First-principles data

* Nb₃O₂Cl₅ (Pnnm, No. 58): r²SCAN minimum Nb–O interatomic distance 2.01 angstrom, minimum Nb–Cl interatomic distance 2.42 angstrom
* CrHoTeO₆ (P-31c, No. 163): r²SCAN+U Curie–Weiss temperature excluding 4f moments -32 K
* InTa₂Ti₂ (I4/mmm, No. 139): r²SCAN spectral width of the hyperbolic regime 0.00 eV, mean imaginary dielectric constant ε₂ due to interband transitions at wavelengths of 800 to 2500 nm 29
* WV₂Nb₂ (Cmcm, No. 63): r²SCAN ω_p 4.36 eV, root mean square (RMS) electron velocity on the Fermi surface 3.40 ×10⁵ m/s, product of resistivity and mean free path 9.77 ×10⁻¹⁶ Ω m², ω_p,min 2.69 eV, Drude plasma energy (maximum over directions) 5.75 eV, ρ_0λ along the best axis 6.06 ×10⁻¹⁶ Ω m²
* Sc₃Te₄ (Cmmm, No. 65): r²SCAN+rVV10 real relative permittivity (n² − k²) at 633 nm 10, ε_2 at 633 nm 7.4
* RhTiF6 (P-1): r²SCAN+U electron DOS effective mass 4.5 m_0, effective DOS N_c (T = 300 K) 2.4e+20 cm^-3, CB1–CB2 separation within the CBM spin channel 0.58 eV, effective mass of holes 9.4 m_0, m*_DOS,h 7.8 m_0, valence band effective density of states N_v at room temperature 5.4e+20 cm^-3
* Pd₂V₂C (R-3m, No. 166): r²SCAN net magnetization 0.07 μB per atom
* Y2AgGa3 (Fmmm): r²SCAN ħω_p (intraband, unscreened) 3.86 eV, minimum unscreened plasma energy over polarizations 3.63 eV, lowest plasmon energy 13.58 eV, plasmonic quality factor −ε_1/ε_2 at 633 nm 0.19, solar absorptance of an opaque sample 45 %, visible light transmittance of a 10 nm film 33 %
* Np₂ZnCs₂S₆ (C2/m, No. 12): r²SCAN+rVV10 electron band mass 8.80 m_0
* AlTe (R-3m, No. 166): HSE06 calculated direct band gap 2.24 eV, calculated energy gap including spin-orbit interaction 1.49 eV, calculated minimum direct band gap with spin-orbit coupling 2.17 eV
* MgAl8 (I4/mmm): r²SCAN imaginary part of the interband dielectric function at 3 eV 7.1, imaginary part of the interband dielectric function at 5 eV 1.4
* VNi9Si2 (P4/mmm): r²SCAN μ_0M 0.019 T, spin polarization at the Fermi level 31 %
* Ga₃Pd₂Sr₂ (C2/m, No. 12): r²SCAN elastic stiffness C46 3.7 GPa
* TiLi₄Se₄ (I-42m, No. 121): r²SCAN shifted to the HSE06 gap direct-transition absorption onset at α = 1 × 10⁴ cm⁻¹ 3.40 eV, calculated absorption onset energy minus bandgap 0.44 eV, direct-transition absorption onset at α = 10 × 10⁴ cm⁻¹ 3.44 eV, optical absorption coefficient for vertical transitions at a wavelength of 589 nm 0.00 per μm, photovoltaic efficiency limit of a 0.5 μm film from direct optical transitions 1.4 %
* Mn₄ZrCaSi₄ (P4/mmm, No. 123): r²SCAN mean imaginary dielectric constant ε₂ due to interband transitions at wavelengths of 800 to 2500 nm 30
* TcPaPO (P4/nmm, No. 129): r²SCAN imaginary part of the interband dielectric function at 3 eV 8.9, imaginary part of the interband dielectric function at 5 eV 6.9
* C₂₀H₄₀Ag₂N₂O₆S₈ (P-1, No. 2): r²SCAN+rVV10 EFG V_zz (Ag) -9.64 ×10²¹ V/m², η of the EFG at Ag 0.61, EFG V_zz (N) -0.27 ×10²¹ V/m², η of the EFG at N 0.39, abs(C_Q) for N 0.135 MHz, frequency of the uppermost N NQR line 0.115 MHz
* ScRu5Ga6 (Immm): r²SCAN Sc 3d partial density of states at the Fermi level per eV per Sc atom 0.76, Ru 4d partial density of states at the Fermi level per eV per Ru atom 0.61, Ga 4s partial density of states at the Fermi level per eV per Ga atom 0.030, Ga 4p partial density of states at the Fermi level per eV per Ga atom 0.14
* PmCaKBr₆ (P-31c, No. 163): r²SCAN+rVV10 effective mass of conduction electrons within the a–b plane 3.5 m_0, m_e* along c 11 m_0
* TiS₂ (R-3m, No. 166): r²SCAN+rVV10 electron DOS effective mass 2.2 m_0, effective DOS N_c (T = 300 K) 8.4e+19 cm^-3, energy of the next conduction band above the lowest one 1.42 eV, effective mass of holes 0.25 m_0, m*_DOS,h 0.78 m_0, valence band effective density of states N_v at room temperature 1.7e+19 cm^-3
* Pt₂HfSc (Cmcm, No. 63): r²SCAN V/N 18.1 Å³ per atom
* W₃Ce₂O₁₂ (C2/c, No. 15): r²SCAN+U calculated electronic band gap 1.57 eV
* Fe₂ThGe₂ (I4/mmm, No. 139): r²SCAN magnitude of m_s(Fe) with SOC 2.60 μB
* Sr4GeP (P4/mmm): r²SCAN density of electronic states at ε_F 0.34 per eV per atom
* Y₄P₂Se (R-3m, No. 166): r²SCAN+rVV10 largest local spin moment inside an integration sphere 0.10 μB
* Mn₂OF₃ (Pnma, No. 62): r²SCAN+U minimum Mn–O interatomic distance 1.88 angstrom, minimum Mn–F interatomic distance 2.04 angstrom
* half-Heusler SnAuMg: r²SCAN elastic stiffness C11 113 GPa, elastic stiffness C12 62.9 GPa, elastic stiffness C44 34.3 GPa
* Cu4MnSi2S7 (C2): r²SCAN B_0 85 GPa
* PaGaLiBr₆ (P-31c, No. 163): r²SCAN+rVV10 distance to the convex hull 43 meV/atom, atomisation energy per atom 3.70 eV/atom, mass density 4.57 g/cc, ΔE_f with SOC -1.427 eV/atom
* Nb₃TaTi (C2/m, No. 12): r²SCAN ħω_p (intraband, unscreened) 5.11 eV, minimum unscreened plasma energy over polarizations 4.54 eV, lowest plasmon energy 10.29 eV, plasmonic quality factor −ε_1/ε_2 at 633 nm 0.33, solar absorptance of an opaque sample 31 %, visible light transmittance of a 10 nm film 28 %
* Bi₃Au₈Ca (R3m, No. 160): r²SCAN mean Ca Bader volume 13.8 Å3, mean Au Bader volume 21.0 Å3, mean Bi Bader volume 25.3 Å3
* SnIn₁₅O₂₄ (R-3, No. 148): r²SCAN density of electronic states at ε_F 0.032 per eV per atom